DFT results

| crystal | space group | theory | α_direct at λ = 589 nm [per μm] |
|---|---|---|---|
| Cu2PS5 | P1, no. 1 | r²SCAN+rVV10 shifted to the HSE06 gap | 19 |